Task: estimate the r²SCAN result for TiV2Mn3 (space group P4/mmm).
Answer: mean interband ε2 from 800 to 2500 nm 35

Q: What does r²SCAN give for V4AlC2S (space group P-6m2, no. 187)?
A: The mean interband ε2 from 800 to 2500 nm is 38.